ωB97M-V/SMD//B3LYP-D4 run on the aqueous oxidation of the Si-Si bond of Si(SiH3)F2-SiH3 (a cluster model of silicon) by HO2⁻, 6 further explicit waters, etchant at 1 mol/L, multistep oxidation (remark: this method missed its lab check; the change with temperature is unreliable; another of the molecules may react from a side branch more easily) finished: largest free energy barrier at 80 °C measured from the reactants or any preceding minimum = 30.1 kJ mol⁻¹, base-10 logarithm of the per-bond Eyring rate in s⁻¹ at 80 °C and an etchant concentration of 1 mol L⁻¹ = 8.4
ωB97M-V/SMD//B3LYP-D4 run on the aqueous cleavage of the Ge-Ge bond of GeH2(OH)-GeH3 (a cluster model of germanium) by water (helped by NH3), 3 further explicit waters, etchant at 1 mol/L, associative path (remark: this method missed its lab check; the change with temperature is unreliable; ωB97M-V's barriers for Ge and SiGe are far above those from measured etch rates) finished: largest free energy barrier at 80 °C measured from the reactants or any preceding minimum = 127.7 kJ mol⁻¹, base-10 logarithm of the per-bond Eyring rate in s⁻¹ at 80 °C and an etchant concentration of 1 mol L⁻¹ = -6.0
ωB97M-V/SMD//B3LYP-D4 run on Si-H bond of SiH3-H oxidized by aqueous H2O2 in the presence of F⁻, 3 extra waters included explicitly, relative to the preassociated etchant at 1 M, multistep oxidation path (remark: this method missed its lab check; the change with temperature is unreliable) finished: largest free energy barrier at 80 °C measured from the reactants or any preceding minimum = 131.2 kJ mol⁻¹, decadic logarithm of the Eyring–Polanyi rate per bond in s⁻¹ at 80 °C with the pre-formed etchant complex at 1 mol dm⁻³ = -6.5
ωB97M-V/SMD//B3LYP-D4 run on cleavage of the Ge–O bond in GeH3-OH by OH⁻ in aqueous solution, associative pathway, 3 additional explicit waters, etchant concentration 1 mol/L (remark: this method missed its lab check; the change with temperature is unreliable) finished: largest free energy barrier at 80 °C measured from the reactants or any preceding minimum = 48.0 kJ mol⁻¹, base-10 logarithm of the per-bond Eyring rate in s⁻¹ at 80 °C and an etchant concentration of 1 mol L⁻¹ = 5.8